Simulation summary

compound  case  method  remark  result
gaseous SbI2  name: antimony diiodide  PBE0-D3(BJ)//ωB97X-D3(BJ)  not checked against measurements; a ground state's spin is unsure; probably a little low, as the bonds to iodine come out too short  anion vertical detachment energy 3.37 eV
gaseous Me2S2  name: dimethyl disulfide  B2GP-PLYP-D3(BJ)//ωB97X-D3(BJ)  not checked against measurements  anion vertical detachment energy 1.72 eV
gaseous RuH2F  name: fluorodihydridoruthenium  PBE0-D3(BJ)//ωB97X-D3(BJ)  not checked against measurements  anion vertical detachment energy 1.91 eV
gaseous AlH3(thf)  name: trihydrido(tetrahydrofuran)aluminium  CCSD(T)//ωB97X-D3(BJ)  not checked against measurements; the ion is at best metastable  anion vertical detachment energy (the anion is in loosely held pieces) 1.25 eV
gaseous Zr(NH2)(NMe2)  name: amido(dimethylamido)zirconium  CCSD(T)//ωB97X-D3(BJ)  not checked against measurements  anion vertical detachment energy 0.66 eV
gaseous PtOCl2  name: dichlorooxoplatinum  PBE0-D3(BJ)//ωB97X-D3(BJ)  not checked against measurements  anion vertical detachment energy 3.92 eV
gaseous SeH(OtBu)  name: (tert-butoxo)hydridoselenium  ωB97M-V//ωB97X-D3(BJ)  not checked against measurements; spin-contaminated  anion vertical detachment energy 2.27 eV
gaseous HC3N  name: cyanoacetylene  ωB97M-V//ωB97X-D3(BJ)  not checked against measurements; unsure, as CCSD(T) disagrees  anion vertical detachment energy 1.28 eV
gaseous SiF3(OiPr)  name: trifluoro(isopropoxy)silane  CCSD(T)//ωB97X-D3(BJ)  not checked against measurements; the ion is at best metastable  anion vertical detachment energy 1.88 eV
gaseous In(allyl)  name: (allyl)indium  r2SCAN-D4//ωB97X-D3(BJ)  not checked against measurements  anion vertical detachment energy 0.45 eV
gaseous W(CO)(NH3)  name: ammine(carbonyl)tungsten  r2SCAN-D4//ωB97X-D3(BJ)  not checked against measurements; an electronic state is unsure  anion vertical detachment energy 0.73 eV
gaseous ReS  name: rhenium monosulfide  CCSD(T)//ωB97X-D3(BJ)  not checked against measurements; includes a large, rough spin-orbit shift  anion vertical detachment energy 2.16 eV
gaseous AlH(NEtMe2)  name: (ethyldimethylamine)hydridoaluminium  CCSD(T)//ωB97X-D3(BJ)  not checked against measurements; more diffuse functions might bind the anion more; the ion is at best metastable  anion vertical detachment energy (the anion is in loosely held pieces) 0.31 eV
gaseous RuI4  name: ruthenium tetraiodide  r2SCAN-D4//ωB97X-D3(BJ)  not checked against measurements; a ground state's spin is unsure; probably a little low, as the bonds to iodine come out too short  anion vertical detachment energy 3.74 eV
gaseous SiMeF3  name: trifluoro(methyl)silane  CCSD(T)//ωB97X-D3(BJ)  not checked against measurements; the ion is at best metastable  anion vertical detachment energy 1.55 eV
gaseous Ru(C6H6)2  name: bis(benzene)ruthenium  PBE0-D3(BJ)//ωB97X-D3(BJ)  not checked against measurements; the ion is at best metastable  anion vertical detachment energy (the anion is rearranged) 1.03 eV
gaseous tBuSH  name: tert-butanethiol  ωB97M-V//ωB97X-D3(BJ)  not checked against measurements; spin-contaminated; the ion is at best metastable  anion vertical detachment energy (the anion is in loosely held pieces) 2.55 eV
gaseous CF3CH=CHF  name: (E)-1,3,3,3-tetrafluoropropene  PBE0-D3(BJ)//ωB97X-D3(BJ)  not checked against measurements; the ion is at best metastable  anion vertical detachment energy 1.07 eV
gaseous CrOCl2  name: dichlorooxochromium  B2GP-PLYP-D3(BJ)//ωB97X-D3(BJ)  not checked against measurements  anion vertical detachment energy 4.09 eV
gaseous Fe(CO)2  name: dicarbonyliron  B2GP-PLYP-D3(BJ)//ωB97X-D3(BJ)  not checked against measurements; the double hybrid and the other functionals disagree; a ground state's spin is unsure; spin-contaminated  anion vertical detachment energy 0.21 eV
gaseous Zr(NEtMe)2  name: bis(ethylmethylamido)zirconium  B2GP-PLYP-D3(BJ)//ωB97X-D3(BJ)  not checked against measurements; spin-contaminated  anion vertical detachment energy 0.35 eV
gaseous GaO(OH)  name: hydroxooxogallium  CCSD(T)//ωB97X-D3(BJ)  not checked against measurements; spin-contaminated  anion vertical detachment energy 2.45 eV
gaseous NiI  name: nickel monoiodide  PBE0-D3(BJ)//ωB97X-D3(BJ)  not checked against measurements; the double hybrid and the other functionals disagree; a ground state's spin is unsure; probably a little low, as the bonds to iodine come out too short  anion vertical detachment energy 1.55 eV
gaseous GaH3(NH3)  name: amminetrihydridogallium  PBE0-D3(BJ)//ωB97X-D3(BJ)  not checked against measurements; the ion is at best metastable  anion vertical detachment energy (the anion is in loosely held pieces) 1.17 eV
gaseous MoMe2  name: dimethylmolybdenum  r2SCAN-D4//ωB97X-D3(BJ)  not checked against measurements; a ground state's spin is unsure; an electronic state is unsure  anion vertical detachment energy 2.09 eV
gaseous RuCpH(CO)2  name: dicarbonyl(cyclopentadienyl)hydridoruthenium  r2SCAN-D4//ωB97X-D3(BJ)  not checked against measurements; the ion is at best metastable  anion vertical detachment energy 1.15 eV
gaseous Te(iPr)  name: isopropyltellurium  B2GP-PLYP-D3(BJ)//ωB97X-D3(BJ)  not checked against measurements; an electronic state is unsure  anion vertical detachment energy 1.72 eV
gaseous SiH2(PMe3)  name: dihydrido(trimethylphosphine)silicon  PBE0-D3(BJ)//ωB97X-D3(BJ)  not checked against measurements; the ion is at best metastable  anion vertical detachment energy (the anion is in loosely held pieces) 1.46 eV
gaseous FeF(CO)2  name: dicarbonylfluoroiron  CCSD(T)//ωB97X-D3(BJ)  not checked against measurements  anion vertical detachment energy 2.41 eV
gaseous FCN  name: cyanogen fluoride  CCSD(T)//ωB97X-D3(BJ)  not checked against measurements  anion vertical detachment energy 2.19 eV
gaseous pyridazine  -  B2GP-PLYP-D3(BJ)//ωB97X-D3(BJ)  not checked against measurements; more diffuse functions might bind the anion more; the ion is at best metastable  anion vertical detachment energy -0.07 eV
gaseous Fe(OH)  name: hydroxoiron  r2SCAN-D4//ωB97X-D3(BJ)  not checked against measurements  anion vertical detachment energy 1.26 eV